Calculated properties

| compound | symmetry | theory | volumetric mass density [g/cm³] | ΔE vs. competing phases [meV per atom] |
|---|---|---|---|---|
| BaAl2O(BO3)2 | R32 | rev-vdW-DF2 | 3.00 | 32 |